Calculations on an interstitial Cl atom (Cl_{i}) in orthorhombic ZrSi2 (zirconium silicide) in Cmcm (Cl takes a site of Si and pushes that atom out, under 1 bar of Cl2, if no compound forms) with PBEsol on rescaled r2SCAN geometries (remark: not checked against measurements) yield a log10 of the chlorine solubility (atoms per host atom) at 100 °C of -56.8, a log10 of the chlorine solubility (atoms per host atom) at 400 °C of -33.4 and a log10 of the chlorine solubility (atoms per host atom) at 800 °C of -22.4.

With r2SCAN+rVV10 on rescaled r2SCAN geometries, we obtain for an interstitial Cl atom (Cl_{i}) in cubic V in Im-3m (under 1 bar each of HCl and H2, if no compound forms) (remark: not checked against measurements; run without spin, though r2SCAN would give the crystal moments) a log10 of the chlorine solubility (atoms per host atom) at 100 °C of -26.2, a log10 of the chlorine solubility (atoms per host atom) at 400 °C of -16.8 and a log10 of the chlorine solubility (atoms per host atom) at 800 °C of -12.3.